Computed values

Compound  Symmetry  System  Theory  Calculated band gap [eV]  measured
stannite HgCu₂SiTe₄  -  under uniaxial strain of +0.8% in the [100] direction  evGW0@r2SCAN  0.45  -
AlYLa₂O₆  R-3  -  DD-r2SCANH  6.99  -
Bi₂BaO₄  C2/m  -  B1WC  3.75  -
BeSrSbH  P3m1  under uniaxial strain of +3% in the [0001] direction  DD-PBE0  1.93  -
Be2Cd2STe3  Pmm2  -  HSE06 hybrid DFT  1.93  -
PtVGe  P2₁/m  -  PBEsol+DMFT  0.00  -
FeNbP  F-43m  lattice fixed to that of NbFeAs  DD-RSH-CAM  1.16  -
SnAlS₂  R-3m  -  r2SCAN meta-GGA  0.00  -
Zn₃MgSTe₃  Pm  -  rMGGAC  1.62  -
Fe2P2O7  C2/m  -  DFT (PBEsol)  0.30  -
AgIrRu₂  Pmmm  -  DFT-LDA  0.00  -
SrMg2Ti2O7  Imm2  at 8 GPa  HSE06 hybrid DFT  3.72  -
Cu2ZnCdV2O8  C2/m  +3% biaxial strain in the (001) plane  vdW-DF3-opt2  1.25  -
β-cristobalite SiO₂  I-42d  -  r2SCAN0  8.66  SiO2 (α-quartz, P3121): band gap = 8.9 eV
Ta₂Cr₂C₃  C2/m  -  HSE06 hybrid DFT  0.00  -
In₂Ga₃As₃Bi₂  R3m  lattice fixed to that of In₂Ga₃As₃Sb₂  TPSS  0.00  -